gas-phase reaction BCl2I → BCl2 + I / PBE0-D3(BJ) (remark: not checked against measurements) / bond dissociation enthalpy at 298 K: 326.4 kJ/mol / reaction entropy at 298 K and 1 bar: 132 J/(mol K)